Calculated properties

| Compound | Space group | Functional | Average on-site force constant of Ba [N/m] | Average on-site force constant of Co [N/m] | Average on-site force constant of In [N/m] | Average on-site force constant of O [N/m] |
|---|---|---|---|---|---|---|
| monoclinic Ba₂CoInO₅ | #4 | r²SCAN+U | 110 | 276 | 224 | 136 |